Calculated properties

4H-CSi, interstitial Pt (Pt_i), at the global minimum of its migration energy profile | HSE06 hybrid DFT (remark: not checked against measurements) | relaxation volume in charge state 0 21.6 Å^3
CoSi2 (Fm-3m), interstitial Cr | r2SCAN meta-GGA | relaxation volume in a 192-site supercell 7.1 Å^3 | d_min(defect–Si) 2.44 Å | QTAIM charge of the Cr defect atom 0.66 e | on-site magnetic moment of the Cr point defect, component along the net moment of the supercell 1.90 μ_B
zircon-type HfO4Si, silicon–oxygen divacancy (Va_Si–Va_O), lowest-energy structure taken separately for each charge | HSE06 hybrid DFT (remark: not checked against measurements) | relaxation volume in charge state -2 with the Fermi level at the valence band maximum 6.4 Å^3 | trace of the relaxation volume tensor for q = -2, E_F at the CBM -1.5 Å^3 | biaxial strain coefficient of the formation energy ((001) plane, tensile strain positive) in charge state -2, Fermi energy at the valence-band maximum -101 meV/% | strain derivative of the defect formation energy for uniaxial stress along [100] (tensile strain positive), charge state -2, E_F at the VBM, minimum over defect orientations -88 meV/% | max ∂E_form/∂ε for [100] uniaxial stress, tension positive, maximum taken over orientations, charge state q = -2, ε_F = VBM -8 meV/%
zinc-blende AsGa (#216), interstitial O (O_i), at the global minimum of its migration energy profile | r2SCAN meta-GGA (remark: this method missed its lab check) | relaxation volume in charge state 0 13.3 Å^3
alpha-quartz O2Si (#154), F–N complex (F_i–N_O), lowest-energy structure taken separately for each charge | DD-r2SCAN (remark: not checked against measurements) | relaxation volume in charge state 0 12.0 Å^3 | formation energy sensitivity to equibiaxial tensile strain in the (001) plane for the defect with charge 0, ∂E_form/∂ε -56 meV/% | rate of change of the formation energy with uniaxial-stress tensile strain along [100], q = 0, lowest value over orientations -39 meV/% | strain derivative of the defect formation energy for uniaxial stress along [100] (tensile strain positive), charge state 0, maximum over defect orientations -3 meV/%
β-Ga2O3, O–Ge complex (O_i–Ge_Ga), lowest-energy structure taken separately for each charge | DD-r2SCAN (remark: the pair may not be bound; not checked against measurements) | relaxation volume in charge state +2 with the Fermi level at the valence band maximum 8.6 Å^3 | trace of the relaxation volume tensor for q = +2, E_F at the CBM 23.0 Å^3
HfZrO4 (Pc), Rh on Hf's site, an ordered alloy, in its lowest form at each charge | HSE06 hybrid DFT (remark: not checked against measurements) | relaxation volume in charge state -1 with the Fermi level at the valence band maximum 1.2 Å^3 | trace of the relaxation volume tensor for q = -1, E_F at the CBM -0.6 Å^3 | biaxial strain coefficient of the formation energy ((001) plane, tensile strain positive) in charge state -1, Fermi energy at the valence-band maximum -3 meV/% | strain coefficient of the formation energy for uniaxial stress along [100], tension positive, charge state q = -1, E_F = VBM 0 meV/%
anatase O2Ti (#141), interstitial Al (Al_i), at the global minimum of its migration energy profile | r2SCAN meta-GGA (remark: not checked against measurements) | relaxation volume in charge state +3 with the Fermi level at the valence band maximum 10.5 Å^3 | trace of the relaxation volume tensor for q = +3, E_F at the CBM 8.8 Å^3